HSE06 hybrid DFT run on hafnon (hafnium silicate), (Ti_Hf–V_Hf) defect complex (remark: the host may rearrange around Ti_Hf–v_Hf(+2)) finished: net spin moment (charge +2) = 2 μB